Computed values

formula, case, functional, remark, gallium 2p3/2 core-electron binding energy shift (ΔCEBE) from the same level in the substrate [eV]
pristine GaN(101̄0), "surface Ga atom (bonded to 3 N, and to N of the adsorbate; level with the adsorbate-free surface's top heavy atom; Ga-N 1.87 to 1.96 Å, Ga-adsorbate N 2.01 Å) beside intact adsorbed Ti(NMe2)4, areal coverage of 1.01 per square nanometer", HSE06 ΔSCF on r2SCAN+rVV10 geometries, "its lab check passed, but had no case like this; partly dissociated, with a bond stretched by over 18%", -0.03